First-principles data

- monoclinic SnZn₂GeN₄ [Pc]: PET-OMat-S+D3(BJ) (machine-learned potential) (remark: without LO-TO splitting) ω_max(Γ) 703 cm^-1